Calculated properties

According to DFT-LDA, TeI (P-1, No. 2) has a directionally averaged hole effective mass (harmonic mean) of 0.988 m_0.
According to r²SCAN-L, Be3HgS4 (P-43m, No. 215) has a directionally averaged hole effective mass (harmonic mean) of 0.558 m_0.
According to PBEsol+D3, SiI3 (R-3, No. 148) has a directionally averaged hole effective mass (harmonic mean) of 1.135 m_0.
At the DFT (PBEsol) level, Li3AgY4Se8 (P-3m1, No. 164) shows a directionally averaged hole effective mass (harmonic mean) of 0.335 m_0, a G_H of 26.79 GPa, a VRH-averaged elastic modulus E of 68.01 GPa, an elastic tensor component C11 of 101.0 GPa and an elastic tensor component C12 of 34.94 GPa.
According to GLLB-SC, β-CuCNS (R3m, No. 160) (under uniaxial strain of +1.6% in the [11-20] direction) has a directionally averaged hole effective mass (harmonic mean) of 0.730 m_0.
According to DFT (PBEsol), ZnN6 (C2, No. 5) has a directionally averaged hole effective mass (harmonic mean) of 1.768 m_0 and a median of the energy distribution of optical transitions of 5.737 eV.
At the WC level, Mg3Zn3S2Se4 (P3m1, No. 156) (under 2 GPa) shows a directionally averaged hole effective mass (harmonic mean) of 0.429 m_0.
At the TASK level, ordered Ba0.5Sr0.5GeSe2 (P2/m, No. 10) (in the unit cell of BaSrSn2Se4) (remark: doubtful) shows a directionally averaged hole effective mass (harmonic mean) of 0.700 m_0.
According to r2SCAN meta-GGA, VTiTaO6 (P42nm, No. 102) (remark: doubtful) has a directionally averaged hole effective mass (harmonic mean) of 2.133 m_0.
At the mBJ level, SrHOCl (P63mc, No. 186) (+2.25% equibiaxial strain in (11-20), other strain components zero) (remark: doubtful) shows a directionally averaged hole effective mass (harmonic mean) of 8.486 m_0.
At the DFT-LDA level, ZrSnSi2O8 (I-4, No. 82) (-1.5% (001) biaxial strain) (remark: doubtful) shows a directionally averaged hole effective mass (harmonic mean) of 1.600 m_0.
According to r²SCAN+rVV10, C4H5ClN2O4 (P21/c, No. 14) (under 3 GPa) (remark: doubtful) has a directionally averaged hole effective mass (harmonic mean) of 7.866 m_0.
According to MGGAC, Mg2CdSn3O6 (Cm, No. 8) (+2.25% shear, axes [100] and [010]) (remark: doubtful) has a directionally averaged hole effective mass (harmonic mean) of 0.899 m_0.
At the r²SCAN+rVV10 level, Mg2Hg2SSe3 (R3m) shows a directionally averaged hole effective mass (harmonic mean) of 0.183 m_0.
According to DFT (PBEsol), Zn3PbHg2S6 (P1, No. 1) (remark: doubtful) has a directionally averaged hole effective mass (harmonic mean) of 1.212 m_0.
According to mBJ, monoclinic ZrO2 (P21/c) (+2.25% shear strain between [100] and [010]) (remark: doubtful) has a directionally averaged hole effective mass (harmonic mean) of 2.683 m_0.
At the rVV10 level, C15H15N3O2 (P-1) (at 3 GPa) shows a directionally averaged hole effective mass (harmonic mean) of 2.199 m_0.
According to HSE06+D3, C6H6Ga2F2O4 (P-1, No. 2) (remark: doubtful) has a directionally averaged hole effective mass (harmonic mean) of 1.872 m_0.
At the r2SCAN meta-GGA level, Ba4SSe3 (Cmmm) shows a directionally averaged hole effective mass (harmonic mean) of 0.552 m_0, a G_H of 23.61 GPa, a VRH-averaged elastic modulus E of 59.24 GPa, a Hill-averaged Poisson ratio of 0.255 and a polycrystalline longitudinal sound velocity of 3.886 km/s.
According to AK13, Ga2AlB2As5 (Cm) (+0.5% biaxial strain in the (010) plane) has a directionally averaged hole effective mass (harmonic mean) of 0.244 m_0.
According to r2SCAN meta-GGA, Cs2NaNF6 (Fm-3m, No. 225) (under 3 GPa) (remark: doubtful) has a directionally averaged hole effective mass (harmonic mean) of 6.902 m_0.
According to HSE06 hybrid DFT, CsSr2BiO5 (Immm) (on the lattice of RbSr2BiO5) (remark: doubtful) has a directionally averaged hole effective mass (harmonic mean) of 1.831 m_0.
According to mBEEF, MgLu2O4 (Cmce) (remark: doubtful) has a directionally averaged hole effective mass (harmonic mean) of 2.086 m_0.
According to r2SCAN meta-GGA, Cu2CdSiSe2Te2 (C2) has a directionally averaged hole effective mass (harmonic mean) of 0.226 m_0 and a median of the energy distribution of optical transitions of 4.001 eV.